compound & space group & case & method & result \\
\hline
312 MAX phase C$_2$GeTi$_3$ & - & Sn$_\text{Ge}$, with 25% tin & DFT (PBE) & average DOS within approximately ±0.4 eV of the Fermi level 0.307 states/eV per atom \\
Cu$_2$Fe$_4$NiPt & #38 & - & PET-OMat-S (machine-learned potential) & formation energy 0.0 eV/atom \\